First-principles data

r2SCAN+rVV10 run on Ni5Ga2Te4 (space group #164) finished: Fermi-level density of states g(EF) in the presence of SOC = 0.50 per eV per atom
r2SCAN run on Hf2Ta3Si4 (space group #14) finished: Fermi-level density of states g(EF) in the presence of SOC = 0.31 per eV per atom, cohesive energy with SOC = 6.72 eV atom⁻¹